Computed values

r2SCAN run on Sc3AuGa3Ge2 (space group P-62m), lattice parameters set to Sc3NiGa3Ge2 values finished: mean distance to the nearest neighbour = 2.619 Å, mean distance from the Au site to its 9 nearest neighbours = 2.647 Å